tetragonal HfO$_2$(101) with a hexagonal MoS$_2$(0001) overlayer | r2SCAN+rVV10 | work of interfacial separation 0.365 J/m^2 | shortest interatomic distance across the interface 3.02 Å | interface dipole 0.00853 eV
cubic ZnS(111)B with a hexagonal Cr$_2$AlC(0001) overlayer, fit 2 | r2SCAN+rVV10 (remark: this method failed a lab check: work of separation) | work of interfacial separation 2.86 J/m^2
Pnma SrSnO3(001) on F-43m CdS(110) | r2SCAN+rVV10 | work of interfacial separation 1.33 J/m^2 | shortest interatomic distance across the interface 2.29 Å | interface dipole -0.542 eV
hexagonal AlN(10$\bar{1}$0) with a hexagonal Ti$_3$AlC$_2$(0001) overlayer, fit 4 | r2SCAN+rVV10 (remark: this method failed a lab check: work of separation) | work of interfacial separation 3.01 J/m^2